Compound, Symmetry, Case, Theory, Remark, Result
zinc-blende ZnSe, F-43m, "C on Se's site, charge -2, no free-carrier scattering, 1e20 defects/cm³", r²SCAN + T-matrix and Boltzmann transport, this method missed its lab check on dopants that give free carriers; the defect's scattering is probably a little low, mean phonon-defect scattering rate (0.5 THz) 0.043 ns⁻¹; mean phonon-defect scattering rate (1 THz) 0.74 ns⁻¹; mean phonon-defect scattering rate (1.5 THz) 5.3 ns⁻¹; mean phonon-defect scattering rate (2 THz) 52 ns⁻¹; mean phonon-defect scattering rate (3 THz) 110 ns⁻¹
beta-gallia, -, "Ir at the Ga position (Ir_Ga), oct. Ga site, uncharged, defect conc. 1E20/cm³", r²SCAN + T-matrix and Boltzmann transport, this method missed its lab check, mean phonon-defect scattering rate (1.5 THz) 1.9 ns⁻¹; mean phonon-defect scattering rate (2 THz) 6.5 ns⁻¹; mean phonon-defect scattering rate (3 THz) 20 ns⁻¹; mean phonon-defect scattering rate (4 THz) 31 ns⁻¹; mean phonon-defect scattering rate (6 THz) 37 ns⁻¹
zincblende zinc telluride, -, "O at the Te position (O_Te), neutral, O relaxed off-center, defect concentration 1 × 10²⁰ cm⁻³", r²SCAN + T-matrix and Boltzmann transport, this method missed its lab check, mean phonon-defect scattering rate (0.5 THz) 0.48 ns⁻¹; mean phonon-defect scattering rate (1 THz) 19 ns⁻¹; mean phonon-defect scattering rate (1.5 THz) 48 ns⁻¹; mean phonon-defect scattering rate (2 THz) 81 ns⁻¹
zinc-blende InP, F-43m, "Cr on In's site, neutral, 3 unpaired electrons, 1e20 defects/cm³", r²SCAN + T-matrix and Boltzmann transport, "this method missed its lab check; leaves out scattering by the defect's spin or reorientation; rough, as its electronic state depends on the k-points", mean phonon-defect scattering rate (0.5 THz) 11 ns⁻¹; mean phonon-defect scattering rate (1 THz) 250 ns⁻¹; mean phonon-defect scattering rate (1.5 THz) 60 ns⁻¹; mean phonon-defect scattering rate (2 THz) 47 ns⁻¹; mean phonon-defect scattering rate (3 THz) 91 ns⁻¹